GGA-PBEsol gives WAu5 (Cmmm) (on the lattice of WIr5) (remark: without LO-TO splitting) a highest-frequency Γ mode without LO–TO splitting of 224 cm⁻¹.